Se on Si's site in zinc-blende SiGe in F-43m (an ordered alloy, charge +1, spin 1/2, about Td symmetry, nucleus: Ge with 4 Si at 2.40 Å, 6.6 Å from the atom with the most spin, mean of 12 alike) was studied in r²SCAN on HSE06 geometries, where its net spin within the atom's Voronoi cell equals 0.001 electrons. Within PBEsol on HSE06 geometries, a complex of Hf-site La and Hf-site Si (La<sub>Hf</sub>–Si<sub>Hf</sub>) in baddeleyite-type hafnium(IV) oxide (charge 0, spin 1/2, about C1 symmetry, nucleus: Hf with 7 O at 2.01 to 2.33 Å, 2.11 Å from the atom with the most spin) (remark: a lower, rearranged state exists) is found to have a net spin within the atom's Voronoi cell of -0.001 electrons. A complex of La-site Y and an O self-interstitial (Y<sub>La</sub>–O<sub>i</sub>) in hexagonal lanthanum sesquioxide in P-3m1, #164 (charge -1, spin 1/2, about Cs symmetry, nucleus: Y with 7 O at 2.17 to 3.03 Å, part of the defect, 2.17 Å from the atom with the most spin) was studied in DD-PBE0 on HSE06 geometries (remark: this charge is never the stable one), where its net spin within the atom's Voronoi cell equals 0.000 electrons. Within r²SCAN on HSE06 geometries, a complex of Si-site Ti and a C self-interstitial (Ti<sub>Si</sub>–C<sub>i</sub>) in 4H-carborundum (4H polytype, charge +1, spin 1/2, on the quasi-cubic site of Si, about Cs symmetry, nucleus: C with 1 C at 1.29 Å, 1 Si at 1.78 Å and 1 Ti at 2.07 Å, part of the defect, 1.29 Å from the atom with the most spin) (remark: this charge is never the stable one) is found to have a net spin within the atom's Voronoi cell of 0.128 electrons.